First-principles data

Formula & Symmetry & Method & Shear modulus of elasticity [GPa] & Young's modulus E [GPa] \\
\hline
Sn$_{3}$Ga$_{10}$Mg$_{3}$P$_{16}$ & P$\bar{4}$3n & r²SCAN & 44 & 111 \\
GeSbBr & P$\bar{3}$m1 & r²SCAN+D4 & 12 & 30 \\
KNaCdTe2 & P3m1 & r²SCAN+rVV10 & 12 & 31 \\
Zr$_{2}$HfN$_{3}$ & I4/mmm & GGA-PBEsol & 164 & 410 \\
Ba$_{3}$Te$_{2}$O$_{7}$ & C2/c & r²SCAN & 21 & 55 \\
Pt$_{24}$Mn$_{7}$Th & P4/mmm & r²SCAN & 66 & 180 \\
OsSb$_{2}$Se & P2$_{1}$/c & GGA-PBEsol & 65 & 162 \\
V$_{6}$AlMg$_{7}$LiO$_{15}$ & P1 & r²SCAN+U & 117 & 286 \\
Ru$_{4}$SrBaAs$_{4}$ & P4/mmm & r²SCAN & 42 & 109 \\
CuBe3AlO5 & R3m & r²SCAN & 122 & 306 \\
Ti$_{5}$ON$_{3}$ & R3m & r²SCAN & 106 & 276 \\
Mo$_{6}$Na$_{2}$Se$_{3}$S$_{3}$ & P31m & r²SCAN+rVV10 & 26 & 68 \\
Pd$_{2}$NiTe$_{2}$ & P321 & r²SCAN & 34 & 91 \\
TlHo2(AsO4)3 & C2/c & r²SCAN+rVV10 & 70 & 183 \\
Cu2CdSiS4 & Pnma & r²SCAN+rVV10 & 26 & 70 \\
CoLiGe$_{2}$ & Fm$\bar{3}$m & r²SCAN & 24 & 68 \\